Relaxed structures from a DFT study of these cases:
- a layer of atomic F on the Si-terminated C49-TiSi2(021) surface; axes a < c < b, 4.9 F atoms/nm²
- subsurface interstitial F under the Si-terminated C49-TiSi2(021) surface; axes a < c < b
- inward diffusion of F at the Si-terminated C49-TiSi2(021) surface; axes a < c < b
- outward diffusion of F at the Si-terminated C49-TiSi2(021) surface; axes a < c < b
- the transition state for diffusion of F into the Si-terminated C49-TiSi2(021) surface; axes a < c < b

They can include metastable forms, forms that only their symmetry keeps from distorting, and reference structures, such as a clean host or a free molecule. Many lattices were held, and may come from another functional. Learned potentials proposed many of the starting structures, and made any amorphous part.

A slab (4 F, 48 Si and 24 Ti atoms), relaxed in rev-vdW-DF2 with the first 24 atoms held:
76
Lattice="9.3262 0 0 -3.2944 8.7249 0 0 0 25.3" pbc="T T F"
Si 5.663 0.383 5.5
Si 7.674 3.291 5.5
Si 0.358 6.2 5.5
Si 3.088 2.163 5.871
Si 5.099 5.072 5.871
Si -2.217 7.98 5.871
Ti 8.273 0.728 6.526
Ti 0.958 3.636 6.526
Ti 2.968 6.545 6.526
Ti 5.544 2.615 6.798
Ti -1.771 5.523 6.798
Ti 0.239 8.431 6.798
Si 1.403 1.179 7.454
Si 3.414 4.087 7.454
Si 5.425 6.996 7.454
Si 6.144 0.051 7.824
Si 8.154 2.959 7.824
Si 0.839 5.868 7.824
Si 4.296 1.328 8.66
Si 6.307 4.237 8.66
Si -1.009 7.145 8.66
Si 9.037 0.2 9.031
Si 1.721 3.109 9.031
Si 3.732 6.017 9.031
Ti 6.918 1.665 9.717
Ti -0.408 4.575 9.717
Ti 1.607 7.49 9.717
Ti 2.168 0.648 10.002
Ti 4.173 3.562 10.004
Ti 6.192 6.468 10.002
Si 0.044 2.11 10.644
Si 2.045 5.033 10.614
Si 4.073 7.939 10.644
Si 4.791 1.005 11.002
Si 6.784 3.888 11.002
Si -0.566 6.838 10.958
Si 2.942 2.245 11.837
Si 4.971 5.179 11.837
Si -2.353 8.074 11.864
Si 0.378 4 12.209
Si 2.423 6.959 12.208
Si 7.68 1.138 12.253
Ti 5.565 2.6 12.906
Ti -1.856 5.444 12.901
Ti 0.282 8.539 12.9
Ti 2.887 4.451 13.041
Ti 0.816 1.577 13.167
Ti 4.844 7.404 13.167
F -0.081 6.505 13.488
Si 5.992 0.082 13.862
Si 8.071 3.089 13.862
Si 3.402 1.989 14.187
Si 5.372 4.84 14.187
Si -2.023 7.846 14.196
Si 1.204 5.612 14.288
Si 8.813 0.354 15.058
Si 1.554 3.273 15.062
Si 3.517 6.115 15.061
Si 6.294 2.096 15.44
Si -1.084 4.984 15.63
Si 0.986 7.979 15.63
Ti 2.076 0.761 16.004
Ti 6.053 6.513 16.005
Ti 4.055 3.644 16.059
Ti -0.6 2.519 16.395
Ti 3.463 8.395 16.394
Ti 1.333 5.526 16.702
Si 4.512 1.261 16.92
Si 6.446 4.058 16.92
Si -0.931 7.09 16.9
Si 9.203 0.084 17.392
Si 1.797 3.046 17.392
Si 3.816 5.968 17.392
F 5.497 0.651 18.18
F 7.366 3.352 18.179
F -0.001 6.447 18.23
